First-principles data

## rutile HfO2 (space group P42/mnm), neutral H_i, O-rich limit, 24-atom supercell
SevenNet-0 (machine-learned potential) results
E_form: 1.24 eV

## InAl3N4 (space group Cm), neutral H interstitial, 32-atom cell, from the pure elements
PET-OMat-S+D3(BJ) (machine-learned potential) results
E_form: 1.15 eV

## hexagonal NbS2 (space group P63/mmc), neutral S_i, S-rich limit, 24-atom supercell
DFT-LDA results
remark: doubtful: it includes the strain energy of another functional's geometry
E_form: 1.00 eV

## trigonal VMo3N4 (space group P-3m1), neutral Vac_N (next to 3 Mo and 3 V), pure-element reservoirs, 32-atom supercell
PET-OMat-S (machine-learned potential) results
E_form: 2.07 eV

## trigonal W2Mo2S5Se3 (space group P3m1), neutral Se_S (site 3 of 5), pure-element reservoirs, 36-atom supercell
GGA-PBE results
remark: doubtful: it includes the strain energy of another functional's geometry
E_form: 0.51 eV

## WMo3Te8 (space group P-6m2), neutral Mo-on-Te antisite (site 4 of 4), 36-atom cell, from the pure elements
DFT-LDA results
remark: doubtful: it includes the strain energy of another functional's geometry
E_form: 4.41 eV

## Ni2B (space group I4/mcm), neutral B vacancy, 24-atom cell, Ni-rich
MACE-MPA-0 (machine-learned potential) results
E_form: 0.29 eV

## rhombohedral MgCdTe2 (space group R3m), neutral V_Te (next to 3 Cd and 1 Mg), pure-element reservoirs, 28-atom supercell
DFT-LDA results
remark: doubtful: it includes the strain energy of another functional's geometry
E_form: 3.01 eV

## tetragonal ScGe2NbO8 (space group I-4), neutral Nb_Ge (site 2 of 2), pure-element reservoirs, 24-atom supercell
MACE-MPA-0+D3(BJ) (machine-learned potential) results
E_form: -2.80 eV

## monoclinic HfZr2Ti2N5 (space group C2/m), neutral Hf_Zr, pure-element reservoirs, 30-atom supercell
r²SCAN+SOC results
remark: doubtful: it includes the strain energy of another functional's geometry
E_form: 0.01 eV

## orthorhombic LuRu3C (space group Cmmm), neutral C_i, (110) biaxial strain ε = +2.4% (indexed on the ordered crystal's axes), 30 atoms per cell, elemental reference states
GGA-PBEsol results
E_form: 0.07 eV

## CoAuSi2 (space group Pmn21), neutral Si-on-Au antisite, 32-atom cell, from the pure elements
PBE+rVV10L results
remark: doubtful: it includes the strain energy of another functional's geometry
E_form: 0.39 eV